Simulation summary

crystal  symmetry  method  M_tot (noncollinear) [μB per formula unit]
cubic antiperovskite Mn3CuN  -  r²SCAN, by a search for non-collinear orders  6.29
spinel ZnCr2S4  Fd-3m  r²SCAN, by a search for non-collinear orders  0.00
orthorhombic MnIr2  No. 71  r²SCAN, by a search for non-collinear orders  0.00